Computed values

Task: estimate the rev-vdW-DF2 result for a sheet of W4SSe7 in Cm (1 layer).
Answer: hole mass (harmonic mean over directions) 0.453 m_e

Q: What does PBE+D3 give for ordered Bi2S2.5Te0.5 in C2/m, #12?
A: The hole mass (harmonic mean over directions) is 0.416 m_e.

Q: What does LAK give for ordered SrHf0.5Zr0.5O3 in I4/m, #87 (remark: doubtful)?
A: The hole mass (harmonic mean over directions) is 2.259 m_e.

Q: What does GGA-PBE give for Al3As2P in Cmc21, #36?
A: The hole mass (harmonic mean over directions) is 0.333 m_e, the shear modulus (Hill average) is 40.80 GPa, the Young's modulus (Hill average) is 103.0 GPa, the highest zone-centre vibration of the computed cell is 410.3 cm⁻¹ and the energy of mixing from AlP and AlAs in the P63mc structure is 2.555 meV/atom.

Q: What does DFT-LDA give for ordered W0.75Mo0.25STe in Pm, #6?
A: The hole mass (harmonic mean over directions) is 1.199 m_e.

Q: What does rSCAN give for dipotassium tetrabromopalladate (K2PdBr4) in P4/mmm, #123 (remark: doubtful)?
A: The hole mass (harmonic mean over directions) is 3.307 m_e.

Task: estimate the DFT-LDA result for ScCl3 in R-3.
Answer: hole mass (harmonic mean over directions) 1.051 m_e

Task: estimate the PBE+D3(BJ) result for ordered Mg0.5Cd0.5Cl2 in C2/m, #12.
Answer: hole mass (harmonic mean over directions) 1.496 m_e, shear modulus (Hill average) 11.38 GPa, Young's modulus (Hill average) 29.14 GPa and Poisson's ratio (Hill average) 0.280

Q: What does r²SCAN give for In3AlTe4 in Cmcm?
A: The hole mass (harmonic mean over directions) is 0.381 m_e.

Task: estimate the r²SCAN result for ordered BiSbSe0.5S0.5Te2 in Cm, #8.
Answer: hole mass (harmonic mean over directions) 0.433 m_e and energy of mixing from BiSbSeTe2 and BiSbSTe2 in the Cm structure 2.107 meV/atom

Task: estimate the GGA-PBE result for NaLiTaNbO6 in R3.
Answer: hole mass (harmonic mean over directions) 2.461 m_e and energy of mixing from Li2TaNbO6 and Na2TaNbO6 in the R3 structure 16.77 meV/atom

Q: What does GGA-PBE give for Hg2As3I in C2/c, #15 (remark: doubtful)?
A: The hole mass (harmonic mean over directions) is 0.709 m_e.

Q: What does WC give for Lu2ScTaO7 in Ama2, #40?
A: The hole mass (harmonic mean over directions) is 1.624 m_e.

Q: What does revPBE+D3(BJ) give for trigonal Se in P3221?
A: The hole mass (harmonic mean over directions) is 0.195 m_e.
In the lab, it shows a hole mass of 1.4 m_e (trigonal, density-of-states).

Task: estimate the r²SCAN+D3(BJ) result for InSbSeTe2 in R3m, #160 (remark: doubtful: the gap is so narrow that the bands may be inverted).
Answer: hole mass (harmonic mean over directions) 0.356 m_e

Task: estimate the PBE+D3 result for Ga4TeSe3 in Cm.
Answer: hole mass (harmonic mean over directions) 0.240 m_e